nitrogen incorporated interstitially at the coincidence phase boundary between Si-terminated, (111)-oriented CoSi2 and (0001)-oriented ruthenium, 0.86 nm² of interface per solute atom, supercell with 7:13 surface cells, rotation angle 5.2°, in-plane strains in Ru of 2% and 2%
functional: DFT-PBEsol
remark: not checked against measurements; an idealized interface, with no sites tried inside the Ru; it has slipped into the other material's first layer
segregation energy from its most stable form, which pushes one Co off its site into an interstice, in bulk CoSi2 (negative if bound) (most stable site): -0.67 eV